DFT results

Q: What does HSE06 give for ThI2Cl2 (space group C2/m)?
A: The calculated least direct gap is 3.74 eV, the calculated band gap with spin-orbit coupling is 3.47 eV and the calculated least direct gap with spin-orbit coupling is 3.50 eV.

Q: What does r2SCAN+U give for Mg2NiTa2O8 (space group C2/c)?
A: The calculated least direct gap is 4.30 eV and the calculated band gap with spin-orbit coupling is 3.82 eV.

Q: What does HSE06 give for C13H15N2O5PS (space group P-1)?
A: The calculated least direct gap is 4.09 eV and the calculated band gap with spin-orbit coupling is 3.95 eV.

Q: What does r²SCAN give for RbC3O3N7 (space group Pca2_1)?
A: The calculated least direct gap is 2.51 eV.